Formula, Space group, Functional, Formation energy relative to the convex hull [meV per atom], Atomisation energy per atom [eV/atom], Crystallographic density D_x [g cm⁻³]
silver niobium fluoride (AgNbF6), P42/mcm, DFT (r2SCAN), 0.0, 4.68, 4.47